Calculated properties

DFT-LDA predicts that sodium tellurate [I$\bar{4}$2m] has a lowest optical phonon at the zone centre (negative if imaginary) of 118.6 cm⁻¹, a mean electronic relative permittivity of 2.460, a long-wavelength refractive index (mean over directions) of 1.569 and a birefringence (extraordinary less ordinary index) of 0.013.
TASK predicts that Hf$_{2}$N$_{2}$S [P6$_{3}$/mmc] has a mean electron mass of 0.43 electron masses.
DFT (PBEsol) gives NaLi$_{2}$YP$_{2}$ [P$\bar{3}$m1] a mean electron mass of 0.41 electron masses.
rev-vdW-DF2 predicts that Hf$_{3}$S$_{2}$Se$_{2}$Te$_{2}$ [P3m1] (biaxially strained by -1.5% in the (0001) plane) has a density of states within about 0.2 eV of the Fermi level of 0.234 states/eV per atom.